Computed values

AlGaPN [Pmm2, no. 25]
functional: DFT-PBEsol
transverse speed of sound in a polycrystal: 4.050 km/s
elastic Debye temperature: 543.6 K